{"formula": "trigonal TiTe₂(0001) grown on trigonal CaMg₂N₂(0001)", "xc": "r²SCAN+rVV10", "remark": "this method failed a lab check: work of separation", "work of separation [J/m²]": 0.60}
{"formula": "cubic Nb₃Al₂C(100) on top of HfO₂(100) [Pca2₁]", "xc": "r²SCAN+rVV10 with HSE06 band edges", "remark": "this method failed a lab check: a barrier's change between two metals on one substrate", "electron barrier [eV]": 1.80, "hole barrier [eV]": 4.24}
{"formula": "PdCu₃ contact on diamond(111)", "xc": "r2SCAN meta-GGA", "interface energy [J/m²]": 3.81}
{"formula": "ZrSi₂ contact on CdSe(0001)", "xc": "r²SCAN with HSE06 band edges", "remark": "this method failed a lab check: a barrier's change between two contacts on one III–V crystal; this method failed a lab check: a barrier's change between two nitrides or other such compounds on Si or Ge", "electron barrier [eV]": -0.40, "hole barrier [eV]": 1.81}
{"formula": "Ge–a-Al₀.₈Mg₀.₂O₁.₄ interface", "xc": "dielectric-dependent PBE0", "remark": "a learned potential made the glass; this method failed its lab check", "theoretical insulator gap [eV]": 6.982}
{"formula": "Ir(111)/scheelite-structured SrMoO₄(001) stack", "xc": "r²SCAN+rVV10", "remark": "this method failed a lab check: a work of adhesion's change between two substrates", "work of separation [J/m²]": 0.78, "work of adhesion (at most twice the metal's surface energy) [J/m²]": 0.78, "contact angle [degrees]": 137}
{"formula": "Zr₅Si₃ contact on Si(001), with interfacial Ge", "xc": "r²SCAN with HSE06 band edges", "remark": "this method failed its lab check", "electron barrier [eV]": 0.30, "hole barrier [eV]": 0.82}
{"formula": "GaAs–InₓGa₁₋ₓP (x = 0.25) heterointerface, coherently strained to (001)-oriented AlAs₀.₃₇₅P₀.₆₂₅", "xc": "HSE06+SOC", "electron barrier from the first layer into the second [eV]": 0.202, "hole barrier from the first layer into the second [eV]": 0.570, "theoretical first layer's gap [eV]": 1.410, "theoretical second layer's gap [eV]": 2.181}
{"formula": "orthorhombic Rb₂Se₃(110)/orthorhombic La₄O₄Se₃(100)", "xc": "r²SCAN+rVV10 with HSE06 band edges", "valence offset (film less substrate) [eV]": 0.29, "conduction offset (film less substrate) [eV]": -0.40}
{"formula": "trigonal Ta₂N(0001) grown on hexagonal GaS(0001)", "xc": "r²SCAN+rVV10", "shortest distance across [Å]": 2.38, "interface dipole [eV]": -0.39}
{"formula": "BaSnₓGe₁₋ₓO₃ (x = 0.5)–KₓNa₁₋ₓTaO₃ (x = 0.5) heterointerface, coherently strained to (001)-oriented SrTiO₃", "xc": "a dielectric-dependent hybrid+SOC", "remark": "this method failed a lab check: barrier for electrons", "electron barrier from the first layer into the second [eV]": 1.334}
{"formula": "Ge₇Sn–a-CaO interface", "xc": "dielectric-dependent PBE0", "remark": "a learned potential made the glass; this method failed its lab check", "theoretical insulator gap [eV]": 4.768}